[r2SCAN+rVV10] polar Pca2_1 Hf₀.₅Zr₀.₅O₂(001) slab between the (110) faces of two molybdenum electrodes shorted together, d = 8 cation planes, ordered, bcc Mo strained to the film, ideal abrupt interfaces, one domain, P counted from cubic fluorite, top interface with V in place of all outermost cations and 1/2 extra O per outermost cation, polarized away from the top interface (remark: not checked against measurements): fraction of the bulk out-of-plane polarization retained at the center of the film = 88 %
[r2SCAN+rVV10] a shorted capacitor of polar (Pca21) Hf0.5Zr0.5O2 (001) between Ta-ended TaN(111) electrodes, 8 cation planes thick, ordered alloy, rock-salt TaN strained to fit the film, abrupt single-domain model, polarization counted from cubic fluorite, with 1 O added for each outermost cation at its top interface, polarized toward the top interface (remark: not checked against measurements; an electrode reconstructed): fraction of the bulk out-of-plane polarization retained at the center of the film = 92 %